Within LAK on r2SCAN geometries, a Zn atom (bonded to 4 O; 1.80 Å from the defect) at an O vacancy (charge +2; the missing O was bonded to 2 Ga and 1 Zn; nearest metals Zn at 1.8 Å, Ga at 2.2 Å, Ga at 2.3 Å, Zn at 2.9 Å and Zn at 3.4 Å) in amorphous InGaZnO4 (remark: such values missed their lab check; a learned potential made the glass) is found to have a C_Q (e²qQ/h) of ⁶⁷Zn of -17.1 MHz.